crystal; space group; functional; remark; heat of formation [eV per atom]
Cr2Rh2C; R-3m; MACE-MPA-0 (machine-learned potential); -; -0.1
SrPbZrVO6; F-43m; DFT-PBEsol; -; -2.7
Ca2SnSe4; Cmmm; AM05; doubtful: it includes the strain energy of another functional's geometry; -1.3
Ba2PtNiSe6; Fm-3m; DFT (r2SCAN); -; -0.9
K2MnI6; Fm-3m; hybrid DFT (HSE06); doubtful: it includes the strain energy of another functional's geometry; -1.0
Ti2AgAl3; P63/mmc; SCAN; doubtful: it includes the strain energy of another functional's geometry; -0.4
NaBe4As3; R-3m; DFT-PBEsol; -; -0.2
Ca6CTeCl6; P4/mmm; MS-B86bl; -; -1.7
MoP2; Pa-3; hybrid DFT (HSE06); -; 0.1
BaNbN2O8; P-3m1; MACE-MPA-0 (machine-learned potential); -; -1.2
Cs2TlGaCl6; P4/mmm; PET-OMAD-S (machine-learned potential); -; -1.4
Au2Sn3; P63/mmc; rev-vdW-DF2; doubtful: it includes the strain energy of another functional's geometry; -0.1
La4CoPdN4; Cmmm; DFT (LDA); doubtful: it includes the strain energy of another functional's geometry; -1.3
LiSr2CuO4; P4/mmm; MACE-MPA-0 (machine-learned potential); -; -2.1
NbSn2S6; C2/m; rVV10; -; -0.7
half-Heusler HfPtPb; -; PET-OMAD-S (machine-learned potential); -; -0.7